Computed values

DFT-HSE06 predicts that O vacancy with added F near the amorphous HfO₂/amorphous In₂O₃ interface (1.0 Å from interface 1 on the amorphous HfO₂ side) (remark: one site in one model; a lower structure may be missing; not checked against measurements) has a binding energy (positive if bound) relative to interstitial F 5.1 Å into the amorphous HfO2 (Fermi level at the VBM of amorphous In2O3) of 2.47 eV, a binding energy (positive if bound) relative to interstitial F 5.1 Å into the amorphous HfO2 (Fermi level at mid-gap of amorphous In2O3) of 2.47 eV and a binding energy (positive if bound) relative to interstitial F 5.1 Å into the amorphous HfO2 (Fermi level at the CBM of amorphous In2O3) of 2.47 eV. HSE06+D3(BJ) predicts that an O vacancy with added F near the interface of amorphous HfO2 on monolayer MoS2 (1.1 Å from interface 1 on the amorphous HfO₂ side) (remark: one site in one model; the defect moves or rebonds away from this site; a lower structure may be missing; not checked against measurements) has a binding energy (positive if bound) relative to interstitial F 5.1 Å into the amorphous HfO2 (Fermi level at the VBM of monolayer MoS2) of 1.93 eV, a binding energy (positive if bound) relative to interstitial F 5.1 Å into the amorphous HfO2 (Fermi level at mid-gap of monolayer MoS2) of 1.93 eV and a binding energy (positive if bound) relative to interstitial F 5.1 Å into the amorphous HfO2 (Fermi level at the CBM of monolayer MoS2) of 1.93 eV.